Calculated properties

amorphous InGaZnO4, O atom (bonded to 3 In and 1 Zn; 2.54 Å from the defect) at an O vacancy holding two H (charge +2; as one H on metal and a hydroxyl; the missing O was bonded to 2 In, 1 Ga and 1 Zn; nearest metals Ga at 2.0 Å, In at 2.2 Å, Zn at 2.5 Å, In at 2.5 Å and Zn at 3.2 Å)
functional: DFT (r2SCAN)
remark: not checked against measurements; a learned potential made the glass; without the cell's charged background, about 0.2 eV higher per unit of positive charge; with the core hole its sign may differ
initial-state O 1s core-level binding energy shift relative to the O average in the defect-free film: 0.39 eV
initial-state chemical shift of the O 1s XPS binding energy from the same atom's defect-free value: 0.28 eV